First-principles data

According to r2SCAN, the (20-1) La2Y3Pd2 surface (space group C2/m, no. 12) (outermost layer Y, subsurface Pd) has an electron work function of 2.98 eV.

At the r2SCAN level, the (001) BaPdIn2Sn surface (space group I4mm, no. 107) (outermost layer Pd, subsurface 2 In) shows an electron work function of 4.48 eV.